{"compound": "monoclinic Nb₇Zr", "space_group": "P2/m", "system": "(100) plane strained biaxially by -2.25%", "method": "SevenNet-0 (machine-learned potential)", "energy relative to the unstrained cell [meV/atom]": 10.42, "mean in-plane stress, positive in tension [GPa]": -4.415}
{"compound": "cubic PtBaP", "space_group": "P2₁3", "system": "+1.5% axial strain in the [111] direction", "method": "PET-OMAD-S (machine-learned potential)", "energy relative to the unstrained cell [meV/atom]": 1.578, "uniaxial stress, positive in tension [GPa]": 1.474}